We ran DFT (PBE) on SnSi7Ge3C5 in Cm (remark: doubtful: the cell and its end members may not have kept one structure) and found that its mixing enthalpy with respect to I-4m2 SnSi7Ge8 and I-4m2 SnSi7C8 is 448.0 meV atom⁻¹.